Cd(SH)Cl (No. 186) by r2SCAN+rVV10 => volume 20 Å³/atom
ScZr$_2$In (No. 123) by r2SCAN+rVV10 => volume 22 Å³/atom